Task: estimate the MACE-MPA-0 (machine-learned potential) result for RbLiMoO4 (P63, no. 173).
Answer: atomic volume 19 Å3/atom

Task: estimate the HISS result for a sheet of AgInP2Se6 (P-31c) (2 layers).
Answer: ionization potential 6.4 eV